{"formula": "low-cristobalite SiO₂(101) with 4.9 single silanol groups per square nanometre", "case": "reaction O-H* + SiMe3(NEt2) → O-SiMe3* + HNEt2 (first ligand exchange), lateral cell area of 1.63 nm²", "xc": "rev-vdW-DF2//r2SCAN+rVV10", "remark": "r2SCAN+rVV10 missed its lab check on barriers; the saddle covers only part of the step", "activation barrier (from the adsorbed state) [eV]": 0.69, "transition-state energy (relative to the separated reactants) [eV]": -0.24, "reverse barrier (from the adsorbed products) [eV]": 1.08, "overall barrier (largest rise from any state to a later one, desorption included) [eV]": 0.69}
{"formula": "otherwise Cl-covered Si(001)-2×1", "case": "reaction SiH3CH3(g) → SiH3* + CH3* (dissociative adsorption) at the two atoms of one dimer (bare Si and bare Si), 2.36 nm² cell", "xc": "HSE06-D3(BJ)//r2SCAN+rVV10 with a ωB97M-V cluster correction", "remark": "r2SCAN+rVV10 missed its lab check on barriers; a higher saddle may lie on the way", "activation barrier (from the adsorbed state) [eV]": 1.31, "transition-state energy (relative to the separated reactants) [eV]": 0.51, "reverse barrier [eV]": 3.10}
{"formula": "amorphous Al₂O₃ surface with an OH density of 7.2 nm⁻²", "case": "reaction O-H* + Mo(cht)(CO)3 → O-Mo(CO)3(cht·H)* (Mo(cht)(CO)3 = tricarbonyl(cycloheptatriene)molybdenum), slab cell with a surface area of 1.11 nm²", "xc": "rev-vdW-DF2//r2SCAN+rVV10", "remark": "r2SCAN+rVV10 missed its lab check on barriers; a lower path may exist; one patch of a glass that a learned potential made; the slab has a lower form", "activation barrier (from the adsorbed state) [eV]": 1.37, "transition-state energy (relative to the separated reactants) [eV]": 0.38}
{"formula": "Si₀.₅Ge₀.₅(100)-(2×1), with one Cl on each dimer atom", "case": "etch step (*Ge)(*GeCl)(*Si)SiCl + HCl(g) → (*Ge)(*GeCl)SiCl2 + *SiH (HCl breaking the Si-Si back bond), A = 1.22 nm² per surface cell", "xc": "rev-vdW-DF2//r2SCAN+rVV10", "remark": "r2SCAN+rVV10 missed its lab check on barriers; one random arrangement of the alloy", "activation barrier (from the adsorbed state) [eV]": 1.53, "transition-state energy (relative to the separated reactants) [eV]": 1.39, "reverse barrier [eV]": 1.45, "overall barrier (largest rise from any state to a later one) [eV]": 1.53}
{"formula": "bare Mo(110)", "case": "reaction BuPO3H2 → C4H10O3P* + H* (by C-H scission; BuPO3H2 = butylphosphonic acid), 1.12 nm² cell", "xc": "optB88-vdW//r2SCAN+rVV10", "remark": "r2SCAN+rVV10 missed its lab check on barriers", "activation barrier (from the adsorbed state) [eV]": 0.84, "transition-state energy (relative to the separated reactants) [eV]": -1.01}
{"formula": "β-Si₃N₄(0001) with 6.0 × 10¹⁴ cm⁻² OH and 6.0 × 10¹⁴ cm⁻² NH", "case": "reaction O-H* + Ru(acac)2(CO)2 → O-Ru(acac)(CO)2* + Hacac (Ru(acac)2(CO)2 = bis(acetylacetonato)dicarbonylruthenium), slab cell with a surface area of 1.50 nm²", "xc": "rev-vdW-DF2//r2SCAN+rVV10", "remark": "r2SCAN+rVV10 missed its lab check on barriers; the saddle may be that of another motion; the slab has a lower form", "activation barrier (from the adsorbed state) [eV]": 1.17, "transition-state energy (relative to the separated reactants) [eV]": 0.43}
{"formula": "bare (111) face of platinum", "case": "reaction SiMe2(NMe2)2 → C6H17N2Si* + H* (by C-H scission; SiMe2(NMe2)2 = bis(dimethylamino)dimethylsilane), slab cell with a surface area of 1.07 nm²", "xc": "RPBE//r2SCAN+rVV10", "remark": "r2SCAN+rVV10 missed its lab check on barriers; its electronic state is in doubt", "activation barrier (from the adsorbed state) [eV]": 0.86, "transition-state energy (relative to the separated reactants) [eV]": 1.76}
{"formula": "H-passivated 4H-SiC(0001̄)", "case": "reaction AlCH3(g) + H* → AlH(CH3)* (insertion in a surface bond) at a surface C atom, lateral cell area of 0.98 nm²", "xc": "r2SCAN+rVV10", "remark": "not checked against measurements", "activation barrier (from the adsorbed state) [eV]": 1.60, "transition-state energy (relative to the separated reactants) [eV]": 1.35, "reverse barrier [eV]": 3.23, "overall barrier (largest rise from any state to a later one) [eV]": 1.60}